Calculated properties

tetragonal CaMgZn<sub>2</sub>In [No. 119]
functional: HSE06
remark: without LO-TO splitting
highest Γ-point phonon frequency: 225 cm^-1

orthorhombic TaMo [No. 65]
functional: PET-OMAD-S (machine-learned potential)
remark: without LO-TO splitting
highest Γ-point phonon frequency: 220 cm^-1

NbWRu6Si4 [I4/mmm]
functional: PET-OMat-S (machine-learned potential)
remark: without LO-TO splitting
highest Γ-point phonon frequency: 396 cm^-1

tetragonal Li<sub>2</sub>PdH<sub>4</sub> [No. 139]
functional: PBEsol
computed minimum direct band gap: 1.995 eV

rhombohedral ordered Cd<sub>0.6</sub>Zn<sub>0.4</sub>Te [No. 160]
functional: PET-MAD-S 1.6+D3(BJ) (machine-learned potential)
polycrystalline shear modulus in the Voigt-Reuss-Hill approximation: 16.42 GPa
Young's modulus (Voigt–Reuss–Hill average): 43.71 GPa
elastic stiffness c11: 67.67 GPa
elastic stiffness c12: 30.35 GPa
elastic stiffness c13: 28.12 GPa
elastic stiffness c33: 79.34 GPa

CuAg3Si2Se6 [P1]
functional: LDA
computed minimum direct band gap: 0.562 eV

AuCuIn4 [P4/mmm]
functional: HSE06
cell volume per atom: 22.5 Å³/atom

tetragonal Ba<sub>2</sub>MgS<sub>2</sub>Br<sub>2</sub> [No. 139]
functional: BLYP+D3(BJ)
electron band mass: 0.60 m0

GaAs, sheared by +2.25% between the [001] and [110] axes
functional: PBEsol
lowest q = 0 optical phonon frequency ν<sub>opt</sub> (minus sign if imaginary): 259.2 cm^-1

tetragonal ordered HgSe<sub>0.2</sub>Te<sub>0.8</sub> [No. 82]
functional: PBE0-1/3
computed band gap: 0.80 eV

trigonal ordered NaGaS<sub>0.5</sub>Te<sub>1.5</sub> [No. 156]
functional: r2SCAN+D3(BJ)
remark: without LO-TO splitting
highest Γ-point phonon frequency: 356 cm^-1

tetragonal Ti<sub>2</sub>AlAg [No. 123]
functional: PBEsol
θ<sub>D</sub> from the mean sound velocity: 306.2 K

AuGeAs [R3m]
functional: r2SCAN
crystallographic density D<sub>x</sub>: 7.877 g/cm^3
average nearest-neighbour interatomic distance: 2.416 angstrom
a: 3.744 angstrom
lattice parameter c: 17.94 angstrom
average of the 4 shortest interatomic distances from the Ge site: 2.431 angstrom

cubic AlPb<sub>3</sub> [No. 221]
functional: PBEsol
remark: doubtful
θ<sub>D</sub> from the mean sound velocity: 107.5 K

hexagonal Ba<sub>2</sub>Zn<sub>2</sub>Sb<sub>2</sub>O [No. 194]
functional: PET-OMAD-S (machine-learned potential)
remark: without LO-TO splitting
highest Γ-point phonon frequency: 451 cm^-1

trigonal ordered CaZn<sub>2</sub>S<sub>2.5</sub>Se<sub>0.5</sub> [No. 156]
functional: TASK
orientationally averaged effective hole mass (harmonic average): 0.559 m0

monoclinic K<sub>2</sub>TeSOF<sub>4</sub> [No. 8]
functional: r2SCAN
remark: doubtful: two programs disagree under PBEsol
a: 12.54 angstrom

Cs2NaAlBr6 [Fm-3m]
functional: PBEsol
one-third of the trace of the high-frequency dielectric tensor: 3.342
directionally averaged long-wavelength refractive index: 1.828
birefringence n<sub>∥</sub> − n<sub>⊥</sub> relative to the optic axis: 0.000

Ba3GaO5 [I4/mcm]
functional: rev-vdW-DF2
remark: doubtful: it includes the strain energy of another functional's geometry
formation enthalpy: -2.53 eV/atom

cubic SnPtGe [No. 216]
functional: SOGGA
elastic stiffness c44: 15.44 GPa
Poisson's ratio from the Hill-averaged bulk and shear moduli: 0.427
longitudinal wave speed c<sub>L</sub> in a polycrystal: 3.732 km/s
polycrystalline transverse sound velocity: 1.333 km/s
θ<sub>D</sub> from the mean sound velocity: 166.1 K

rhombohedral AlB<sub>3</sub>As<sub>4</sub> [No. 160], at 16 GPa
functional: MACE-MPA-0 (machine-learned potential)
lowest q = 0 optical phonon frequency ν<sub>opt</sub> (minus sign if imaginary): 63.13 cm^-1

rhombohedral ordered MgSe<sub>0.8</sub>Te<sub>0.2</sub> [No. 160]
functional: GW (G₀W₀@r2SCAN)
computed band gap: 3.14 eV

orthorhombic La<sub>2</sub>Ag<sub>4</sub>ZnIn<sub>3</sub> [No. 38]
functional: r2SCAN
density of states N(E) averaged over approximately E<sub>F</sub> ± 0.4 eV: 0.631 states/eV per atom
polycrystalline shear modulus in the Voigt-Reuss-Hill approximation: 16.67 GPa
Young's modulus (Voigt–Reuss–Hill average): 46.42 GPa
frequency of the highest optical mode at Γ in the computed cell: 218.8 cm^-1
Poisson's ratio from the Hill-averaged bulk and shear moduli: 0.392
longitudinal wave speed c<sub>L</sub> in a polycrystal: 3.460 km/s

V2CrW3Pt6 [C2/m]
functional: HSE06
remark: not the ground state; doubtful
cell volume per atom: 14.7 Å³/atom